Computed values

| compound | case | method | remark | longest carbon-oxygen bond length in the adsorbate [Å] | C–H bond distance in the adsorbate [Å] |
|---|---|---|---|---|---|
| MoO2(acac)2 adsorbed on Mo(110) | acac: acetylacetonate | rev-vdW-DF2 | some starts fell apart, so it may be short-lived | 1.41 | 1.15 |